Compound, Symmetry, Case, Method, Remark, "Shortest Zn–O separation, defect charge +2 [Å]", off-centre displacement of the Zn atom at charge +2 [Å], "Shortest Zn–O separation, defect charge 0 [Å]", off-centre displacement of the Zn atom at charge 0 [Å], "Shortest Zn–O separation, defect charge -2 [Å]", off-centre displacement of the Zn atom at charge -2 [Å]
ZrHfO4, "P2_1, no. 4", "Zn_Hf center, an ordered alloy", DD-RSH-CAM, this charge state isn't settled, 1.93, 0.58, 1.95, 0.32, 2.00, 0.24